DFT results

uptake of one C6H6O2 molecule by [Sn(C6H4O2)(OH)2(H2O)2](aq) to produce [Sn(C6H4O2)2(H2O)2](aq) with loss of 2 H2O, ligand, in any protonation state: catecholate | r²SCAN-D4/SMD//B3LYP-D4 with no outer waters (remark: not checked against measurements, and ωB97M-V/SMD's mean absolute error on binding constants is 9.3 log units) | log Keq at 25 °C 1.6
aqueous equilibrium [MoO3(HPO4)]²⁻ + H3PO4 + H2O ⇌ [MoO2(HPO4)(H2PO4)(OH)(H2O)]²⁻, ligand, in any protonation state: phosphate | PBE0-D3(BJ)/SMD//B3LYP-D4 with no outer waters (remark: not checked against measurements, and ωB97M-V/SMD's mean absolute error on binding constants is 9.3 log units) | log Keq at 25 °C 3.3